## monoclinic Ca2MnBiO6 (space group C2/m), -0.8% axial strain in the [010] direction
DFT (r2SCAN) results
average DOS within approximately ±0.2 eV of the Fermi level: 0.187 states/eV per atom
spin polarization P close to the Fermi level: 4.48 %
highest spin moment of any atom: 2.926 μB
strain energy: 0.552 meV atom⁻¹
tension-positive uniaxial stress: -1.555 GPa

## orthorhombic MoP2 (space group Cmc21), (001) biaxial strain, ε = -0.8%
DFT-PBEsol results
average DOS within approximately ±0.2 eV of the Fermi level: 0.159 states/eV per atom
strain energy: 2.218 meV atom⁻¹
avg. in-plane stress (+ = tension): -3.173 GPa

## tetragonal CuMo7 (space group P4/mmm)
r2SCAN-L results
average DOS within approximately ±0.2 eV of the Fermi level: 0.887 states/eV per atom

## B19 TiPd, uniaxial [001] strain of +1%, laterally clamped
DFT-PBEsol results
average DOS within approximately ±0.2 eV of the Fermi level: 1.157 states/eV per atom
mean carrier speed at the Fermi energy: 2.986 10⁵ m/s
strain energy: 1.135 meV atom⁻¹
tension-positive uniaxial stress: 2.562 GPa

## trigonal NbNi2Ag3Al2 (space group P3m1)
DFT-PBEsol results
average DOS within approximately ±0.2 eV of the Fermi level: 0.524 states/eV per atom

## CsGaCl3 (space group Pm-3m), started as Pm-3m
DFT (LDA) results
average DOS within approximately ±0.2 eV of the Fermi level: 0.170 states/eV per atom

## tetragonal ScIrNiGe2 (space group I-4m2), fixed ScCoNiGe2 cell
OFR2 results
average DOS within approximately ±0.2 eV of the Fermi level: 0.616 states/eV per atom

## monoclinic CoNi2 (space group C2/m), -2% axial strain in the [010] direction
DFT-PBEsol results
average DOS within approximately ±0.2 eV of the Fermi level: 1.062 states/eV per atom
spin polarization P close to the Fermi level: -71.11 %
highest spin moment of any atom: 1.655 μB
strain energy: 2.574 meV atom⁻¹
tension-positive uniaxial stress: -3.871 GPa

## trigonal ZrTiSe2Te2 (space group P3m1), under an applied pressure of 3 GPa
optB88-vdW results
average DOS within approximately ±0.2 eV of the Fermi level: 0.337 states/eV per atom

## tetragonal MnPt6Zn (space group P4/mmm)
DFT-PBEsol results
average DOS within approximately ±0.2 eV of the Fermi level: 0.769 states/eV per atom
spin polarization P close to the Fermi level: 17.96 %
highest spin moment of any atom: 3.591 μB

## orthorhombic Cu2CdSnSe4 (space group Pmm2)
DFT-PBEsol results
average DOS within approximately ±0.2 eV of the Fermi level: 0.098 states/eV per atom

## rhombohedral Co5Al2 (space group R-3m)
DFT (r2SCAN) results
average DOS within approximately ±0.2 eV of the Fermi level: 0.719 states/eV per atom
spin polarization P close to the Fermi level: -55.70 %
highest spin moment of any atom: 2.019 μB

## MgFe3O4 (space group Pm-3m), spins up-up-down
DFT (r2SCAN) results
average DOS within approximately ±0.2 eV of the Fermi level: 0.399 states/eV per atom
spin polarization P close to the Fermi level: -74.66 %
highest spin moment of any atom: 3.546 μB
ΔE vs. the FM-start solution: 112.6 meV per Fe atom

## tetragonal MnPtCu2 (space group P4/mmm), under an applied pressure of 10 GPa
PBEsol+SOC results
average DOS within approximately ±0.2 eV of the Fermi level: 0.395 states/eV per atom
highest spin moment of any atom: 3.711 μB
maximum absolute local orbital moment: 0.040 μB

## tetragonal CoNiP (space group P4/nmm), (100) biaxial strain, ε = +1.5%
WC results
remark: doubtful: the average over energy may be far from the value at the Fermi level itself, and can even change the other way
average DOS within approximately ±0.2 eV of the Fermi level: 0.235 states/eV per atom

## Sr2CoPt3Si4 (space group P-4m2)
DFT-PBEsol results
average DOS within approximately ±0.2 eV of the Fermi level: 0.468 states/eV per atom
spin polarization P close to the Fermi level: 4.55 %
Voigt–Reuss–Hill shear modulus: 53.11 GPa
Hill Young's modulus EH: 139.5 GPa
second-order elastic constant C11: 195.0 GPa
second-order elastic constant C12: 74.38 GPa

## tetragonal Y4AuZn (space group P4/mmm), (001) biaxial strain, ε = -1.2%
AM05 results
average DOS within approximately ±0.2 eV of the Fermi level: 1.396 states/eV per atom

## 1T-NbTe2, -1.6% axial strain in the [11-20] direction
HISS results
average DOS within approximately ±0.2 eV of the Fermi level: 0.478 states/eV per atom
mean carrier speed at the Fermi energy: 6.024 10⁵ m/s

## cubic Zr3Pd (space group Pm-3n)
DFT (LDA) results
average DOS within approximately ±0.2 eV of the Fermi level: 1.268 states/eV per atom

## trigonal Co2N (space group P-31m)
DFT-PBEsol results
average DOS within approximately ±0.2 eV of the Fermi level: 0.973 states/eV per atom
E − E(Pnnm): 16.40 meV atom⁻¹

## tetragonal V5Ru3 (space group P4/mmm), (001) biaxial strain, ε = +0.75%
DFT-PBEsol results
average DOS within approximately ±0.2 eV of the Fermi level: 1.089 states/eV per atom
strain energy: 1.928 meV atom⁻¹
avg. in-plane stress (+ = tension): 3.208 GPa

## hexagonal Mo3Co2Ni (space group P-6m2)
DFT (r2SCAN) results
average DOS within approximately ±0.2 eV of the Fermi level: 1.003 states/eV per atom
spin polarization P close to the Fermi level: -11.66 %
highest spin moment of any atom: 1.227 μB

## orthorhombic Sc2SnSb (space group Cmcm)
DFT (LDA) results
average DOS within approximately ±0.2 eV of the Fermi level: 0.422 states/eV per atom

## AlAgF6 (space group R-3), on the lattice of RhAgF6
DFT (r2SCAN) results
remark: doubtful: a missing or small moment may come from starting with too little spin, or none
average DOS within approximately ±0.2 eV of the Fermi level: 1.232 states/eV per atom

## tetragonal Ba2TiSnS6 (space group P4mm), (001) biaxial strain, ε = -0.8%
r2SCAN+rVV10 results
average DOS within approximately ±0.2 eV of the Fermi level: 0.178 states/eV per atom

## CuAlOSe (space group P4/nmm), at 2 GPa
TPSS results
average DOS within approximately ±0.2 eV of the Fermi level: 0.219 states/eV per atom

## tetragonal Fe2RuAl3 (space group P4/mmm)
DFT-PBEsol results
remark: doubtful: it relaxed to a cell whose proportions differ from the given one's by over 8%
average DOS within approximately ±0.2 eV of the Fermi level: 0.948 states/eV per atom
spin polarization P close to the Fermi level: -50.31 %
highest spin moment of any atom: 0.780 μB

## rhombohedral Mo3Ir2Cu3 (space group R32)
DFT-PBEsol results
average DOS within approximately ±0.2 eV of the Fermi level: 0.705 states/eV per atom

## MnP-type MoAs (space group Pnma), uniaxial [010] strain of +1.5%, laterally clamped
hybrid DFT (HSE06) results
average DOS within approximately ±0.2 eV of the Fermi level: 0.362 states/eV per atom
strain energy: 3.073 meV atom⁻¹
tension-positive uniaxial stress: 4.068 GPa

## cubic Pd7Ge (space group Fm-3m)
optPBE-vdW results
average DOS within approximately ±0.2 eV of the Fermi level: 1.360 states/eV per atom
Voigt–Reuss–Hill shear modulus: 36.82 GPa
Hill Young's modulus EH: 102.5 GPa
second-order elastic constant C11: 184.4 GPa
second-order elastic constant C12: 144.5 GPa
second-order elastic constant C44: 55.47 GPa

## monoclinic Y4Si5Ge (space group C2/m), +0.5% axial strain in the [001] direction
BEEF-vdW results
average DOS within approximately ±0.2 eV of the Fermi level: 0.285 states/eV per atom

## ZnO (space group Pm-3m)
WC results
average DOS within approximately ±0.2 eV of the Fermi level: 0.266 states/eV per atom
mean carrier speed at the Fermi energy: 1.470 10⁵ m/s